At the DFT-r2SCAN level, the 237Np Mössbauer parameters of NpLaLi2O2Se2 in No. 99 shows an isomer shift against NpAl2 (Np) of 24 mm/s.
At the DFT-r2SCAN level, the 237Np Mössbauer parameters of Np2SrK2O7 in No. 139 shows an isomer shift against NpAl2 (Np) of -36 mm/s.
At the DFT-r2SCAN level, the 237Np Mössbauer spectrum of CsGaNpBr6 in P312 shows an isomer shift against NpAl2 (Np) of -1 mm/s.
At the DFT-r2SCAN level, the 237Np Mössbauer parameters of NpGaIn2Cl6 in No. 146 shows an isomer shift against NpAl2 (Np) of 29 mm/s.
According to r2SCAN+rVV10, the 237Np Mössbauer parameters of Np3PaRb4Te8 in No. 166 has an isomer shift against NpAl2 (Np) of 25 mm/s.
According to DFT-r2SCAN, the 237Np Mössbauer parameters of NpFeBaO5 in No. 15 has an isomer shift against NpAl2 (Np) of -58 mm/s.
At the DFT-r2SCAN level, the 237Np Mössbauer spectrum of Ba2YNpO6 in C2/m shows an isomer shift against NpAl2 (Np) of -39 mm/s.
At the DFT-r2SCAN level, the 237Np Mössbauer spectrum of Cs2LiNpI6 in R-3m shows an isomer shift against NpAl2 (Np) of 27 mm/s.
At the DFT-r2SCAN level, the 237Np Mössbauer parameters of NpPaO6 in No. 139 shows an isomer shift against NpAl2 (Np) of -81 mm/s, a quadrupole coupling (Np) of -97.69 mm/s, a field gradient Vzz (Np) of -49.9 ×10²¹ V/m² and a field gradient's asymmetry (Np) of 0.00.
According to DFT-r2SCAN, the 237Np Mössbauer spectrum of Ce2UNpN4 in P2/m has an isomer shift against NpAl2 (Np) of -4 mm/s.
According to r2SCAN+rVV10, the 237Np Mössbauer parameters of Np2AgTl2Se6 in No. 2 has an isomer shift against NpAl2 (Np) of -2 mm/s.
According to r2SCAN+rVV10, the 237Np Mössbauer parameters of Np2CeTl2Se6 in No. 12 has an isomer shift against NpAl2 (Np) of 15 mm/s.
At the r2SCAN+rVV10 level, the 237Np Mössbauer parameters of NpLa2Tl3Te6 in No. 12 shows an isomer shift against NpAl2 (Np) of 24 mm/s.
According to r2SCAN+rVV10, the 237Np Mössbauer parameters of NpInCuSe3 in No. 63 has an isomer shift against NpAl2 (Np) of 3 mm/s.
According to DFT-r2SCAN, the 237Np Mössbauer spectrum of LiNpS2 in I41/amd has an isomer shift against NpAl2 (Np) of 21 mm/s.
At the DFT-r2SCAN level, the 237Np Mössbauer spectrum of NaPdNp2Se4 in Cmcm shows an isomer shift against NpAl2 (Np) of 18 mm/s.
At the DFT-r2SCAN level, the 237Np Mössbauer spectrum of Li2NpMo2O10 in P-1 shows an isomer shift against NpAl2 (Np) of -52 mm/s.
At the DFT-r2SCAN level, the 237Np Mössbauer parameters of Np2PbRb3O9 in No. 164 shows an isomer shift against NpAl2 (Np) of -55 mm/s.
At the DFT-r2SCAN level, the 237Np Mössbauer spectrum of K2NpTaO6 in Fm-3m shows an isomer shift against NpAl2 (Np) of -38 mm/s.
According to DFT-r2SCAN, the 237Np Mössbauer parameters of NpEuO3 in No. 62 has an isomer shift against NpAl2 (Np) of -5 mm/s.
At the DFT-r2SCAN level, the 237Np Mössbauer parameters of NpLa2NaO6 in No. 14 shows an isomer shift against NpAl2 (Np) of -38 mm/s.
At the r2SCAN+rVV10 level, the 237Np Mössbauer parameters of Pu3NpRb3S8 in No. 166 shows an isomer shift against NpAl2 (Np) of 1 mm/s.
According to DFT-r2SCAN, the 237Np Mössbauer parameters of NpMg3Cs2F12 in No. 166 has an isomer shift against NpAl2 (Np) of -5 mm/s.
At the DFT-r2SCAN level, the 237Np Mössbauer parameters of NpNa2RbO5 in No. 71 shows an isomer shift against NpAl2 (Np) of -82 mm/s, a quadrupole coupling (Np) of -104.30 mm/s, a field gradient Vzz (Np) of -53.3 ×10²¹ V/m² and a field gradient's asymmetry (Np) of 0.03.
According to DFT-r2SCAN, the 237Np Mössbauer parameters of Fe2NpGe2 in No. 12 has an isomer shift against NpAl2 (Np) of 15 mm/s.
According to r2SCAN+rVV10, the 237Np Mössbauer parameters of Np2BiRb3Te6 in No. 12 has an isomer shift against NpAl2 (Np) of 25 mm/s.
At the DFT-r2SCAN level, the 237Np Mössbauer parameters of Cs2NpO10S2 in No. 14 shows an isomer shift against NpAl2 (Np) of -46 mm/s.
At the r2SCAN+rVV10 level, the 237Np Mössbauer spectrum of KBa2NpS5 in Immm shows an isomer shift against NpAl2 (Np) of -23 mm/s.
According to DFT-r2SCAN, the 237Np Mössbauer parameters of Np2Cs3Br9 in No. 167 has an isomer shift against NpAl2 (Np) of 27 mm/s.
According to r2SCAN+rVV10, the 237Np Mössbauer parameters of NpSb in No. 123 has an isomer shift against NpAl2 (Np) of 15 mm/s.
At the DFT-r2SCAN level, the 237Np Mössbauer parameters of NpRbCs2F8 in No. 119 shows an isomer shift against NpAl2 (Np) of -35 mm/s.
According to r2SCAN+rVV10, the 237Np Mössbauer parameters of NpAgRbSe3 in No. 63 has an isomer shift against NpAl2 (Np) of 4 mm/s.